formula  space group  functional  formation energy from the elements [eV atom⁻¹]
Lu3IrO  R-3c  DFT-r2SCAN  -1.73
hexagonal LaAlBi₂  No. 191  DFT-PBEsol  -0.54